First-principles data

Q: What does LAK on r2SCAN geometries give for an O atom (neighbours Ga at 1.83 Å (which has 4 O), Zn at 1.90 Å (4 O), Zn at 1.92 Å (5 O); 2.51 Å from the defect) at interstitial H (charge 0; as H on metal; nearest metals Zn at 1.8 Å, Zn at 1.8 Å, Zn at 2.5 Å, Zn at 2.6 Å and Ga at 2.8 Å) in InGaZnO4 (amorphous, low density, 5.53 g/cm³) (remark: a learned potential made the glass; the structure isn't a minimum in HSE06; this form is never the stable one in HSE06)?
A: The ¹⁷O isotropic hyperfine coupling constant is -17.5 MHz, the oxygen-17 principal hyperfine parameter A of smallest magnitude is -5.4 MHz, the principal value of A(¹⁷O) with the second-largest magnitude is -5.6 MHz and the ¹⁷O hyperfine principal value (largest in magnitude) is -41.7 MHz.

Q: What does r²SCAN give for an O atom (neighbours Ga at 1.85 Å (which has 5 O), Ga at 1.95 Å (5 O), Ga at 2.02 Å (5 O); H at 2.28 Å; 2.28 Å from the defect) at interstitial H (charge 0; as unbonded H; nearest metals Ga at 2.4 Å, Ga at 2.4 Å, Ga at 2.5 Å, Ga at 2.7 Å and Ga at 3.0 Å) in Ga2O3 with an amorphous structure (remark: a learned potential made the glass; this form is never the stable one in HSE06)?
A: The ¹⁷O isotropic hyperfine coupling constant is -28.4 MHz, the oxygen-17 principal hyperfine parameter A of smallest magnitude is -14.6 MHz, the principal value of A(¹⁷O) with the second-largest magnitude is -15.1 MHz and the ¹⁷O hyperfine principal value (largest in magnitude) is -55.6 MHz.

Task: estimate the HSE06 on r2SCAN geometries result for an O atom (neighbours Ga at 1.88 Å (which has 4 O), Ga at 1.92 Å (3 O), Ga at 1.96 Å (5 O); 2.39 Å from the defect) at an O vacancy (charge +1; the missing O was bonded to 1 In and 2 Ga; nearest metals Ga at 1.5 Å, Ga at 2.5 Å, In at 2.6 Å, In at 3.4 Å and Ga at 3.6 Å) in non-crystalline In-Ga oxide of metal composition In:Ga = 1:5 (remark: not checked against measurements; a learned potential made the glass; this form is never the stable one in HSE06).
Answer: ¹⁷O isotropic hyperfine coupling constant -85.0 MHz, oxygen-17 principal hyperfine parameter A of smallest magnitude -74.0 MHz, principal value of A(¹⁷O) with the second-largest magnitude -74.0 MHz and ¹⁷O hyperfine principal value (largest in magnitude) -106 MHz

Q: What does r²SCAN give for an O atom (neighbours Zn at 1.93 Å (which has 3 O), Zn at 2.03 Å (4 O), Zn at 2.07 Å (3 O), Zn at 2.14 Å (4 O); 3.1 Å from the defect) at an O vacancy holding one H (charge 0; as H on metal; the missing O was bonded to 4 Zn; nearest metals Zn at 1.7 Å, Zn at 2.1 Å, Zn at 2.2 Å, Zn at 2.7 Å and Ga at 3.2 Å) in non-crystalline Ga-Zn oxide of metal composition Ga:Zn = 1:5 (remark: not checked against measurements; a learned potential made the glass; it may ionize in a larger cell; this form is never the stable one in HSE06)?
A: The ¹⁷O isotropic hyperfine coupling constant is -117 MHz, the oxygen-17 principal hyperfine parameter A of smallest magnitude is -111 MHz, the principal value of A(¹⁷O) with the second-largest magnitude is -111 MHz and the ¹⁷O hyperfine principal value (largest in magnitude) is -130 MHz.